normal spinel Mg2SnO4 (space group Fd-3m), (100) surface | r²SCAN | surface formation energy: 1.6 J m⁻²
(10$\bar{1}$0)-oriented In$_2$Bi surface (space group P6$_3$/mmc) | r2SCAN+rVV10 (remark: perhaps lowered by a distortion) | surface formation energy: 0.5 J m⁻²
(111)-oriented TaNbB$_2$ surface (space group Amm2) | r²SCAN | surface formation energy: 3.2 J m⁻²
(331)-oriented silver ditungstate surface (space group Fd$\bar{3}$m) | r²SCAN | surface formation energy: 0.9 J m⁻²